Calculated properties

DFT (PBEsol) run on monoclinic Al3SbP2 [Cc] (remark: doubtful: it includes the strain energy of another functional's geometry) finished: energy relative to the composition-weighted average of AlP and AlSb in their F-43m forms = 34.99 meV per atom